First-principles data

| crystal | symmetry | case | method | calculated smallest direct gap [eV] |
|---|---|---|---|---|
| LiBaBi | P-62m | -1% uniaxial strain along [0001] | GGA-PBE | 0.425 |